[DFT (r2SCAN)] Ir6LaGe3Si (P-6m2): ε_2 at 0.5 eV excluding the intraband (Drude) term = 41, ε_2 at 0.75 eV excluding the intraband (Drude) term = 31, ε_2 at 1 eV excluding the intraband (Drude) term = 25, ε_2 at 1.25 eV excluding the intraband (Drude) term = 26, ε_2 at 1.5 eV excluding the intraband (Drude) term = 18, ε_2 at 2 eV excluding the intraband (Drude) term = 20
[DFT (r2SCAN)] V2Ti (P63/mmc): ε_2 at 0.5 eV excluding the intraband (Drude) term = 100, ε_2 at 0.75 eV excluding the intraband (Drude) term = 63, ε_2 at 1 eV excluding the intraband (Drude) term = 51, ε_2 at 1.25 eV excluding the intraband (Drude) term = 41, ε_2 at 1.5 eV excluding the intraband (Drude) term = 39, ε_2 at 2 eV excluding the intraband (Drude) term = 31
[DFT (r2SCAN)] CuPtLaCa (F-43m): ε_2 at 0.5 eV excluding the intraband (Drude) term = 80, ε_2 at 0.75 eV excluding the intraband (Drude) term = 34, ε_2 at 1 eV excluding the intraband (Drude) term = 15, ε_2 at 1.25 eV excluding the intraband (Drude) term = 8.0, ε_2 at 1.5 eV excluding the intraband (Drude) term = 6.0, ε_2 at 2 eV excluding the intraband (Drude) term = 14
[DFT (r2SCAN)] Ta2Sr2O5N (P4/mmm): ε_2 at 3 eV excluding the intraband (Drude) term = 0.70, ε_2 at 5 eV excluding the intraband (Drude) term = 3.6
[DFT (r2SCAN)] AgY2Si2 (P4/mbm): ε_2 at 3 eV excluding the intraband (Drude) term = 13, ε_2 at 5 eV excluding the intraband (Drude) term = 8.6
[DFT (r2SCAN)] AlGa5In2 (P-1): ε_2 at 0.5 eV excluding the intraband (Drude) term = 130, ε_2 at 0.75 eV excluding the intraband (Drude) term = 74, ε_2 at 1 eV excluding the intraband (Drude) term = 54, ε_2 at 1.25 eV excluding the intraband (Drude) term = 46, ε_2 at 1.5 eV excluding the intraband (Drude) term = 44, ε_2 at 2 eV excluding the intraband (Drude) term = 34
[DFT (r2SCAN)] Pt4RuTa5 (P4/mmm): ε_2 at 0.5 eV excluding the intraband (Drude) term = 86, ε_2 at 0.75 eV excluding the intraband (Drude) term = 56, ε_2 at 1 eV excluding the intraband (Drude) term = 35, ε_2 at 1.25 eV excluding the intraband (Drude) term = 29, ε_2 at 1.5 eV excluding the intraband (Drude) term = 28, ε_2 at 2 eV excluding the intraband (Drude) term = 29
[DFT (r2SCAN)] Sn2Au2PtGe2 (C2/m): ε_2 at 0.5 eV excluding the intraband (Drude) term = 62, ε_2 at 0.75 eV excluding the intraband (Drude) term = 50, ε_2 at 1 eV excluding the intraband (Drude) term = 48, ε_2 at 1.25 eV excluding the intraband (Drude) term = 42, ε_2 at 1.5 eV excluding the intraband (Drude) term = 35, ε_2 at 2 eV excluding the intraband (Drude) term = 23
[DFT (r2SCAN)] Al4Au3Zr2 (Cmce): ε_2 at 3 eV excluding the intraband (Drude) term = 16, ε_2 at 5 eV excluding the intraband (Drude) term = 10
[r2SCAN+rVV10] Ca2Ge2Bi (Cmmm): ε_2 at 3 eV excluding the intraband (Drude) term = 14, ε_2 at 5 eV excluding the intraband (Drude) term = 6.8
[DFT (r2SCAN)] Sr2YPt4Sn3 (P-4m2): ε_2 at 3 eV excluding the intraband (Drude) term = 8.9, ε_2 at 5 eV excluding the intraband (Drude) term = 5.7
[DFT (r2SCAN)] Zr2ZnGa (P21/m): ε_2 at 0.5 eV excluding the intraband (Drude) term = 38, ε_2 at 0.75 eV excluding the intraband (Drude) term = 26, ε_2 at 1 eV excluding the intraband (Drude) term = 20, ε_2 at 1.25 eV excluding the intraband (Drude) term = 18, ε_2 at 1.5 eV excluding the intraband (Drude) term = 14, ε_2 at 2 eV excluding the intraband (Drude) term = 13
[DFT (r2SCAN)] Sn2Sc6P (P-62m): ε_2 at 0.5 eV excluding the intraband (Drude) term = 46, ε_2 at 0.75 eV excluding the intraband (Drude) term = 30, ε_2 at 1 eV excluding the intraband (Drude) term = 17, ε_2 at 1.25 eV excluding the intraband (Drude) term = 21, ε_2 at 1.5 eV excluding the intraband (Drude) term = 20, ε_2 at 2 eV excluding the intraband (Drude) term = 17
[r2SCAN+rVV10] LaSe2 (I4/mmm): ε_2 at 3 eV excluding the intraband (Drude) term = 3.5, ε_2 at 5 eV excluding the intraband (Drude) term = 9.6
[DFT (r2SCAN)] V4C2PS (P-6m2): ε_2 at 0.5 eV excluding the intraband (Drude) term = 103, ε_2 at 0.75 eV excluding the intraband (Drude) term = 67, ε_2 at 1 eV excluding the intraband (Drude) term = 47, ε_2 at 1.25 eV excluding the intraband (Drude) term = 25, ε_2 at 1.5 eV excluding the intraband (Drude) term = 17, ε_2 at 2 eV excluding the intraband (Drude) term = 18
[DFT (r2SCAN)] Ga2Pd3La2 (Cmcm): ε_2 at 0.5 eV excluding the intraband (Drude) term = 83, ε_2 at 0.75 eV excluding the intraband (Drude) term = 49, ε_2 at 1 eV excluding the intraband (Drude) term = 36, ε_2 at 1.25 eV excluding the intraband (Drude) term = 27, ε_2 at 1.5 eV excluding the intraband (Drude) term = 22, ε_2 at 2 eV excluding the intraband (Drude) term = 15
[DFT (r2SCAN)] Zn5Ir6Nb (Cmmm): ε_2 at 0.5 eV excluding the intraband (Drude) term = 43, ε_2 at 0.75 eV excluding the intraband (Drude) term = 28, ε_2 at 1 eV excluding the intraband (Drude) term = 18, ε_2 at 1.25 eV excluding the intraband (Drude) term = 15, ε_2 at 1.5 eV excluding the intraband (Drude) term = 18, ε_2 at 2 eV excluding the intraband (Drude) term = 19
[DFT (r2SCAN)] SrPtGe (I41md): ε_2 at 3 eV excluding the intraband (Drude) term = 6.8, ε_2 at 5 eV excluding the intraband (Drude) term = 5.2
[r2SCAN+rVV10] BaSb2As (C2/m): ε_2 at 3 eV excluding the intraband (Drude) term = 15, ε_2 at 5 eV excluding the intraband (Drude) term = 8.7
[DFT (r2SCAN)] Mg6LaSr (Amm2): ε_2 at 0.5 eV excluding the intraband (Drude) term = 99, ε_2 at 0.75 eV excluding the intraband (Drude) term = 50, ε_2 at 1 eV excluding the intraband (Drude) term = 35, ε_2 at 1.25 eV excluding the intraband (Drude) term = 28, ε_2 at 1.5 eV excluding the intraband (Drude) term = 21, ε_2 at 2 eV excluding the intraband (Drude) term = 13
[DFT (r2SCAN)] In3AgCa4 (P4/mmm): ε_2 at 0.5 eV excluding the intraband (Drude) term = 49, ε_2 at 0.75 eV excluding the intraband (Drude) term = 24, ε_2 at 1 eV excluding the intraband (Drude) term = 14, ε_2 at 1.25 eV excluding the intraband (Drude) term = 13, ε_2 at 1.5 eV excluding the intraband (Drude) term = 15, ε_2 at 2 eV excluding the intraband (Drude) term = 8.4
[DFT (r2SCAN)] Sc6AsTe3S2 (C2/m): ε_2 at 3 eV excluding the intraband (Drude) term = 6.4, ε_2 at 5 eV excluding the intraband (Drude) term = 7.8
[DFT (r2SCAN)] PdW4V5 (P4/mmm): ε_2 at 3 eV excluding the intraband (Drude) term = 21, ε_2 at 5 eV excluding the intraband (Drude) term = 18
[DFT (r2SCAN)] Rh3Bi2S2 (C2/m): ε_2 at 3 eV excluding the intraband (Drude) term = 15, ε_2 at 5 eV excluding the intraband (Drude) term = 7.2
[r2SCAN+rVV10] RhBaGe (P4/nmm): ε_2 at 3 eV excluding the intraband (Drude) term = 12, ε_2 at 5 eV excluding the intraband (Drude) term = 4.2
[DFT (r2SCAN)] TiCrPt6 (P4/mmm): ε_2 at 0.5 eV excluding the intraband (Drude) term = 72, ε_2 at 0.75 eV excluding the intraband (Drude) term = 51, ε_2 at 1 eV excluding the intraband (Drude) term = 37, ε_2 at 1.25 eV excluding the intraband (Drude) term = 50, ε_2 at 1.5 eV excluding the intraband (Drude) term = 45, ε_2 at 2 eV excluding the intraband (Drude) term = 31
[DFT (r2SCAN)] InAg3 (C2/m): ε_2 at 3 eV excluding the intraband (Drude) term = 5.9, ε_2 at 5 eV excluding the intraband (Drude) term = 3.1
[DFT (r2SCAN)] RuNi2ScC (P4/mmm): ε_2 at 3 eV excluding the intraband (Drude) term = 16, ε_2 at 5 eV excluding the intraband (Drude) term = 8.9
[r2SCAN+rVV10] PdTe2 (Pnma): ε_2 at 0.5 eV excluding the intraband (Drude) term = 81, ε_2 at 0.75 eV excluding the intraband (Drude) term = 56, ε_2 at 1 eV excluding the intraband (Drude) term = 51, ε_2 at 1.25 eV excluding the intraband (Drude) term = 43, ε_2 at 1.5 eV excluding the intraband (Drude) term = 37, ε_2 at 2 eV excluding the intraband (Drude) term = 24
[r2SCAN+rVV10] Ga2La2Se (R-3m): ε_2 at 3 eV excluding the intraband (Drude) term = 9.9, ε_2 at 5 eV excluding the intraband (Drude) term = 10
[DFT (r2SCAN)] SnZn2AuBa (I4mm): ε_2 at 0.5 eV excluding the intraband (Drude) term = 8.4, ε_2 at 0.75 eV excluding the intraband (Drude) term = 12, ε_2 at 1 eV excluding the intraband (Drude) term = 21, ε_2 at 1.25 eV excluding the intraband (Drude) term = 21, ε_2 at 1.5 eV excluding the intraband (Drude) term = 26, ε_2 at 2 eV excluding the intraband (Drude) term = 22
[DFT (r2SCAN)] Ga4Cr (Im-3m): ε_2 at 3 eV excluding the intraband (Drude) term = 25, ε_2 at 5 eV excluding the intraband (Drude) term = 11